Computed values

The reaction Si-O + HCl → Si-Cl + H-O of one molecule with one Si-O bond in borophosphosilicate glass with three B and two P to 14 Si (modelled as Si28B6P4O75) (at one 1.6 Å bond picked for a low product, with the attacked Si bonded to 4 O, and the leaving O to 1 B and 1 Si at an angle of 140° to the bond, before the molecule comes) was studied in r2SCAN+rVV10 (remark: the glass is a bond-switching model), where its Bader charge of the attacked Si equals 3.28 e and its Bader charge of the leaving O equals -1.62 e. The reaction Si-C + HBr → Si-Br + H-C of one molecule with one Si-C bond in non-crystalline SiC hydrogenated to 42 at.% H (cell formula Si40C44H60) (at one 1.89 Å bond picked for a low product, with the attacked Si bonded to 4 C, and the leaving C to 1 H and 3 Si at angles of 84°, 113° and 116° to the bond, in the product) was studied in r2SCAN+rVV10 (remark: the glass is a bond-switching model), where its Bader charge of the attacked Si equals 2.71 e, its Bader charge of the leaving C equals -1.40 e, its Bader charge of the molecule's Br equals -0.69 e and its Bader charge of the transferred H equals 0.03 e.